{"compound": "H diffusion along the Σ17 (410)[001] symmetric tilt grain boundary in fcc Cu", "method": "DFT (r2SCAN)", "remark": "this method missed its lab check", "segregation energy from its most stable site in bulk Cu (negative if bound) [eV]": -0.27}
{"compound": "Zr interface diffusion at the Cu(111) ∥ α-Al2O3(0001) CSL interface (Al-terminated)", "system": "commensurate 13:4 interface supercell, rotated 13.9°, Al2O3 strained -4.2%/-4.2%", "method": "RPBE", "remark": "the same calculation in r2SCAN missed its lab check; an idealized interface; metastable, as the host can rebuild around the defect; the cell's two interfaces act on each other across the thin layer", "segregation energy from its most stable site in bulk Cu (negative if bound) [eV]": -2.46}
{"compound": "interphase-boundary diffusion of Al along the coincidence-matched Cu(111)/Mo(110) interface", "system": "heterointerface cell of 10:8 surface cells at 5.3°, Mo lattice strained to fit by 0.3% and -1.7%", "method": "DFT (r2SCAN)", "remark": "this method missed its lab check; an idealized interface", "segregation energy from its most stable site in bulk Cu (negative if bound) [eV]": -0.23}